Calculated properties

At the PET-OMat-S+D3(BJ) (machine-learned potential) level, SrLaGaO4 in I4mm (+0.75% biaxial strain in the (110) plane) shows a strain energy per atom of 1.269 meV atom⁻¹ and a mean biaxial stress (tension positive) of 1.981 GPa.
At the r²SCAN+rVV10 level, Sn3GeO4 in Cm shows a formation energy from the elements of -1.24 eV per atom.
At the HSE06 level, HfNbTi2O8 in Cmm2 shows a magnetic moment per atom of 0.08 Bohr magnetons per atom.
At the SCAN level, Ta3NbN4 in C2/c shows a N(E) within ~0.4 eV of EF of 0.152 states/eV per atom.
At the PBEsol level, InAlO3 in R3c (on the lattice of InGaO3) shows a calculated Eg^dir of 1.838 eV.
At the LDA level, ordered Mg0.5Zn0.5Te in P3m1, #156 (-1.2% biaxial strain in the (0001) plane) shows a cell volume per atom of 29.8 Å^3/atom.
According to PBE, Al5P4Sb in I-4 (remark: doubtful: it includes the strain energy of another functional's geometry) has a formation energy from the elements of -0.51 eV per atom.
According to LDA, Co2IrAg in Pmm2, #25 has a magnetic moment per atom of 0.94 Bohr magnetons per atom.